Calculated properties

gamma′-gallium selenide
functional: HSE06 hybrid DFT
calculated min. direct gap: 1.71 eV
observed: GaSe (ε, P-6m2): smallest direct gap = 2.13 eV (single crystal, 4.2 K, magneto-optical absorption)

rhombohedral H4K4O (#160)
functional: rev-vdW-DF2
magnetic moment: 0.00 Bohr magnetons per atom